DFT results

HSE06 on r²SCAN+rVV10 geometries run on polar orthorhombic (Pca21) Hf₀.₅Zr₀.₅O₂ with Cd on 3.12% of the cation sites and compensating vacancies on 1.56% of the O sites, relaxed lattice parameters and positions (zero stress), one Zr₁₆Hf₁₅CdO₆₃ SQS, no configurational averaging (remark: not checked against measurements) finished: calculated bandgap energy (counting any defect levels) = 4.68 eV
HSE06 on r²SCAN+rVV10 geometries run on Zr-alloyed SrTiO₃ perovskite with 1 Zr on the Ti sublattice per 4 formula units, (001)-oriented film, in-plane lattice parameters fixed to those of SrMoO₃, space group P1 (remark: not checked against measurements; for one orientation of the dopants) finished: calculated bandgap energy = 3.90 eV
GGA-PBEsol run on m-phase ZrO₂ (P21/c) containing scandium at 12.5% and tantalum at 12.5% of all cations, relaxed lattice parameters and positions (zero stress), one Zr₂₄Sc₄Ta₄O₆₄ SQS, no configurational averaging (remark: not checked against measurements) finished: calculated bandgap energy (counting any defect levels) = 3.32 eV
HSE06 on r²SCAN+rVV10 geometries run on SrTiO₃ (perovskite, 4 f.u.) with In-for-Ti substitution (×1) and interstitial H (×1), space group P1, fully optimized lattice, most stable atomic arrangement found (remark: not checked against measurements) finished: calculated bandgap energy = 3.57 eV
LDA run on rutile TiO2 with 1 Sn for Ti in 8 formula units, (110) film at 0% biaxial strain, space group C2/m (remark: not checked against measurements) finished: calculated bandgap energy = 1.87 eV
r²SCAN+rVV10 run on rutile phase of TiO₂, (110) film clamped to the lattice of MoO2, space group Imma (remark: not checked against measurements) finished: calculated bandgap energy = 2.43 eV
HSE run on wurtzite AlN co-doped with Ca (25% of cation sites) and Ge (25% of cation sites), relaxed lattice parameters and positions (zero stress), one Al₂₄Ca₁₂Ge₁₂N₄₈ SQS, no configurational averaging (remark: this method missed its lab check) finished: calculated bandgap energy (counting any defect levels) = 2.44 eV
r²SCAN+rVV10 run on P42/nmc-phase ZrO₂ with 12.5% La and 6.25% Si cation substitution, compensated by vacancies on 3.12% of the O sites, relaxed lattice parameters and positions (zero stress), one Zr₂₆La₄Si₂O₆₂ SQS, no configurational averaging (remark: not checked against measurements; the tetragonal cell is distorted, and is tetragonal only on average) finished: calculated bandgap energy (counting any defect levels) = 4.17 eV
r²SCAN+rVV10 run on Al₀.₆₇Sc₀.₃₃N (wurtzite), Ge content 18.8% of cation sites, compensating cation vacancies 6.25% of cation sites, relaxed lattice parameters and positions (zero stress), one Al₂₀Sc₁₆Ge₉N₄₈ SQS, no configurational averaging (remark: the same calculation in HSE06 missed its lab check) finished: calculated bandgap energy (counting any defect levels) = 2.58 eV
HSE06 on r²SCAN+rVV10 geometries run on Zr-substituted α-PbO₂-type TiO₂ (1 Zr_Ti per 8 f.u.), C2 symmetry, relaxed to zero stress (remark: not checked against measurements; the α-PbO2-type cell's phonons weren't tested) finished: calculated bandgap energy = 4.39 eV
r²SCAN run on antipolar orthorhombic (Pbca) Hf0.5Zr0.5O2 with Si on 6.25% of the cation sites and uncompensated vacancies on 3.12% of the O sites, stress-free, one quasi-random Hf15Zr15Si2O62 cell (remark: not checked against measurements) finished: calculated bandgap energy (counting any defect levels) = 1.70 eV
r²SCAN run on polar orthorhombic (space group No. 29) ZrO₂ co-substituted with Y (6.25% of cation sites) and Sc (6.25% of cation sites) plus compensating O-site vacancies (3.12% of O sites), relaxed lattice parameters and positions (zero stress), one Zr₂₈Y₂Sc₂O₆₂ SQS, no configurational averaging (remark: not checked against measurements; a more distorted form of the stress-free polar phase is lower) finished: calculated bandgap energy (counting any defect levels) = 4.04 eV
HSE06 on r²SCAN+rVV10 geometries run on Al-doped rutile TiO₂ with 2 Al replacing Ti and 1 O vacancy per 16 formula units, lowest arrangement found, (110) film strained 50% of the way to the lattice of SnO2, space group Cm (remark: not checked against measurements; the rutile cell can't hold a distortion that may lower it; for one orientation of the dopants) finished: calculated bandgap energy = 3.55 eV
HSE06 on r²SCAN+rVV10 geometries run on polar orthorhombic (Pca21) HfO₂ with Co on 3.12% of the cation sites and compensating vacancies on 1.56% of the O sites, mechanically free, single SQS configuration Hf₃₁CoO₆₃, uniform polarization flip, spacer layers turn polar and polar layers turn into spacers (remark: another path to the same state is lower) finished: calculated bandgap energy (at the transition state) = 4.17 eV
HSE06 on r²SCAN+rVV10 geometries run on polar orthorhombic (Pca21) Hf₀.₅Zr₀.₅O₂ with Sc on 12.5% of the cation sites and compensating vacancies on 3.12% of the O sites, relaxed lattice parameters and positions (zero stress), one Hf₁₄Zr₁₄Sc₄O₆₂ SQS, no configurational averaging (remark: not checked against measurements) finished: calculated bandgap energy (counting any defect levels) = 5.25 eV
HSE06 on r²SCAN+rVV10 geometries run on antipolar Pbca-Hf₀.₅Zr₀.₅O₂ with 9.38% of the host cations replaced by strontium and 4.69% of the oxygen sites left vacant to compensate, relaxed lattice parameters and positions (zero stress), one Zr₁₅Hf₁₄Sr₃O₆₁ SQS, no configurational averaging (remark: not checked against measurements) finished: calculated bandgap energy (counting any defect levels) = 5.50 eV